Calculated properties

rev-vdW-DF2 gives the atomic O adsorbate on the TiSi (210) facet terminated by both Si and Ti (axes b < c < a, the most weakly bound atom of an adsorbed layer of 10.3 O atoms/nm² (10 per cell), with the others left on the surface, most stable site) an O vib. freq. (fixed host, min. of 3 modes) of 312 1/cm, an O local vibrational mode (LVM) frequency, middle of three, host frozen of 433 1/cm and a highest of the three O normal-mode frequencies in a rigid host of 569 1/cm.